Calculated properties

Crystal; Space group; System; Theory; Result; experiment
spinel MgSc2Se4; Fd-3m; at 600 K; r2SCAN; "phonon frequency below which 50% of the heat is carried 40 1/cm; phonon frequency below which 90% of the heat is carried 105 1/cm"; -
In2Se3; I41md; -; r²SCAN+rVV10; "max. phonon frequency 255 1/cm; highest zone-centre LO frequency 255 1/cm; phonon band center 132 1/cm; Debye temperature from the mean phonon frequency 253 K; largest phonon band gap 22 1/cm; ZPE 24.6 meV per atom"; -
Al4As2BaO12; I4/m; -; r2SCAN; "wavenumber ν̃ of the most intense IR line 525 1/cm; absolute infrared intensity of the most intense band 4255 km/mol; sum of infrared (IR) band intensities 14504 km/mol; wavenumber of the highest-lying longitudinal polar phonon 869 1/cm"; -
AlGaInSb3; Imm2; CB electrons; HSE06 + SOC; "Seebeck coefficient at 900 K and a carrier concentration of 1e+18 cm⁻³ -493 uV/K; Seebeck coefficient at 900 K and a carrier concentration of 1e+19 cm⁻³ -335 uV/K; Seebeck coefficient at 900 K and a carrier concentration of 1e+20 cm⁻³ -193 uV/K"; -
BS3Tb; Pna21; -; r2SCAN; "B–S nearest-neighbor distance 1.80 Å; Tb–S nearest-neighbor distance 2.78 Å"; -
STO (SrTiO3); P21/m; -; r2SCAN; "hole Fröhlich mass 2.8 m_0; Fröhlich-model mass m* of conduction electrons 5.4 m_0"; -
Ga2S5Sr2; Pbca; at 600 K; r2SCAN; "a-axis phonon thermal conductivity κ_ph 0.98 W/m·K; κ_L along b 0.75 W/m·K; lattice thermal conductivity along the c axis 1.0 W/m·K"; -
lutetia (Lu2O3); R-3c; -; r2SCAN; "dω/dP of the highest-frequency phonon 4.7 cm-1/GPa; −∂ln ν/∂ln V for the topmost phonon mode 1.23; lowest mode Grüneisen parameter γ_i, excluding modes below 50 cm-1 0.65; bulk modulus 162 GPa"; Lu2O3 (Ia-3): bulk modulus = 139 GPa (293 K)